DFT results

r2SCAN+rVV10 on r2SCAN geometries predicts that one impact of a neutral 15 eV Ar atom on F-dosed clean W(110), 14.2 F atoms/nm² (incident along the normal, aimed at a point 0.1 Å from the middle of the widest gap between the top atoms, on a line that passes 1.92 Å from F 1.6 Å above the top and 1.74 Å from F 1.2 Å above the top, slab at 0 K, at the moment of the greatest force on the projectile) (remark: not checked against measurements; one trajectory, not a mean) has a potential energy with respect to the substrate at rest and the projectile at infinite separation of 9.92 eV.

r2SCAN gives one impact of a neutral 25 eV H atom on freestanding 1L h-BN (incident along the normal, aimed at a point 0.1 Å from the highest B atom, on a line that passes 0.10 Å from B at the top and 1.38 Å from N at the top, slab at 0 K, at the moment of the greatest force on the projectile) (remark: not checked against measurements; one trajectory, not a mean) a potential energy with respect to the substrate at rest and the projectile at infinite separation of 22.78 eV.